DFT results

(11-20)-oriented CsLaNF surface (R3m), 7.7 Å film by RPBE -> ionization energy 1.26 eV
TiNiGeSi (Pmn21) by BLYP -> calculated band-gap energy 0.00 eV
In2Ga2P3As (Pm) by GGA-PBEsol -> atomic volume 23.3 A^3/atom
indium (In) (Im-3m), (001) facet, 9.3 Å film by r2SCAN+D4 (remark: doubtful: the k-mesh, or the interpolation on it, may be too coarse) -> DOS near EF (about ±0.2 eV) 0.406 states/eV per atom
stannous oxide (SnO) (Pmn21), sheet, 2 layers by PBE+D3(BJ) -> cleavage energy 0.41 J m⁻²
InGaN2, (010) film, about 12 Å thick (on the ordered crystal's own axes) by GGA-PBEsol -> a 3.339 Å, b-axis lattice constant 5.451 Å, average nearest-neighbor distance ⟨dNN⟩ 1.979 Å, separation of the outermost nuclei along the surface normal 9.576 Å
HfCo2Si (P4/mmm) by GGA-PBEsol -> B0 198 GPa
Si3Ge9N16 (P1), tin dopant on a germanium site (Sn_Ge) (site 2 of 9), 1 in 9 by HSE06@PBE -> calculated largest gap near EF 3.836 eV, calculated gap between the highest occupied and lowest unoccupied levels 3.836 eV